{"compound": "monoclinic ZrO2", "space_group": "P21/c", "system": "(11-1) surface, ending in O over O and O, from the bulk band edges", "method": "HSE06 hybrid DFT", "conduction band minimum below the vacuum level [eV]": 2.6, "expt.": "ZrO2 (phase not stated): electron affinity 2.07 eV"}
{"compound": "Gd(SO4)(OH)", "space_group": "P21/c", "system": "(10-2) surface, ending in O over O and H, from the bulk band edges", "method": "HSE06 hybrid DFT", "conduction band minimum below the vacuum level [eV]": 1.3}
{"compound": "Ni6Ba8N7", "space_group": "C2/c", "system": "(010) surface, top layer 2 Ba, then 2 N, from the bulk band edges", "method": "r2SCAN meta-GGA", "conduction band minimum below the vacuum level [eV]": 2.2}
{"compound": "Pr6N3S4Br", "space_group": "Pnma", "system": "(103) surface, ending in Br (out of SBr) over PrS, PrBr, S, S (out of SBr) and S, from the bulk band edges", "method": "r2SCAN meta-GGA", "remark": "4f levels left out", "conduction band minimum below the vacuum level [eV]": 3.6}
{"compound": "BaGe2", "space_group": "Pnma", "system": "(101) surface, top layer 2 Ge, then Ba, from the bulk band edges", "method": "r2SCAN meta-GGA", "conduction band minimum below the vacuum level [eV]": 3.2}
{"compound": "Ni3SnP4O16", "space_group": "Pm", "system": "(010) surface, top layer O, then O and NiSnP2O4, from the bulk band edges", "method": "HSE06 hybrid DFT", "conduction band minimum below the vacuum level [eV]": 6.9}
{"compound": "TlHgAsS3", "space_group": "Cmce", "system": "(111) surface, ending in S (out of TlS) over Hg, S, As (out of AsS), S (out of AsS), As (out of AsS), S, Hg, S (out of AsS), Tl, Tl (out of TlS) and S, from the bulk band edges", "method": "r2SCAN+rVV10", "conduction band minimum below the vacuum level [eV]": 4.5}
{"compound": "BiGdO4", "space_group": "C2/c", "system": "(010) surface, top layer 2 O, then Gd, from the bulk band edges", "method": "r2SCAN meta-GGA", "conduction band minimum below the vacuum level [eV]": 6.6}
{"compound": "CrBa2O4", "space_group": "Pnma", "system": "(001) surface, top layer Ba, then 2 O, from the bulk band edges", "method": "r2SCAN+U", "conduction band minimum below the vacuum level [eV]": 0.5}
{"compound": "Li2CdSiO4", "space_group": "Pmn21", "system": "(120) surface, ending in Li over CdO, O and LiO2, from the bulk band edges", "method": "HSE06 hybrid DFT", "conduction band minimum below the vacuum level [eV]": 2.2}
{"compound": "laurionite-type BaOHI", "system": "(100) surface, top layer I, then O, from the bulk band edges", "method": "HSE06 hybrid DFT", "conduction band minimum below the vacuum level [eV]": 2.0}
{"compound": "Mg2B24C", "space_group": "P-4n2", "system": "(001) surface, ending in half a plane of B over Mg, from the bulk band edges", "method": "r2SCAN meta-GGA", "conduction band minimum below the vacuum level [eV]": 2.4}
{"compound": "Cu2Sr3O5", "space_group": "Immm", "system": "(112) surface, top layer SrO, then Cu, from the bulk band edges", "method": "HSE06 hybrid DFT", "conduction band minimum below the vacuum level [eV]": 1.3}
{"compound": "SrB2S4", "space_group": "P2_1/c", "system": "(010) surface, top layer S, then B, from the bulk band edges", "method": "r2SCAN meta-GGA", "conduction band minimum below the vacuum level [eV]": 2.6}
{"compound": "PtMnF6", "space_group": "R-3", "system": "(0001) surface, top layer half a layer of Mn, then 3 F, from the bulk band edges", "method": "r2SCAN+U", "conduction band minimum below the vacuum level [eV]": 6.3}
{"compound": "Zr8Y2O19", "space_group": "P-4m2", "system": "(001) surface, top layer O, then Y, from the bulk band edges", "method": "r2SCAN meta-GGA", "conduction band minimum below the vacuum level [eV]": 5.1}